DFT results

| Crystal | Space group | Theory | Magnetic moment [μB per atom] |
|---|---|---|---|
| TlTiWO5F | Ima2 | DFT-PBEsol | 0.00 |